Calculated properties

compound, system, functional, remark, O K-edge absorption cross section at the 1st of 2 peaks [Mb], O K-edge XAS peak cross-section (peak 2 of 2) [Mb]
low-density non-crystalline InGaZnO4 (mass density 5.24 g/cm³), "O atom (of a hydroxyl; neighbours In at 2.11 Å (which has 5 O), Zn at 2.17 Å (4 O), Zn at 2.19 Å (4 O); H at 0.973 Å; 0.97 Å from the defect) at interstitial H (charge +1; as a hydroxyl; nearest metals In at 2.6 Å, Zn at 2.7 Å, Zn at 2.7 Å, Zn at 2.7 Å and Ga at 3.3 Å), 1 eV broadening, energies calibrated against the measured ZnO peak", LAK with a full core hole on r2SCAN geometries, not checked against measurements; a learned potential made the glass, 1.49, 0.44